DFT results

At the r²SCAN+SOC level, NaAg3ZrSe2S2 (Cmm2) shows a volume of 27 Å³ per atom.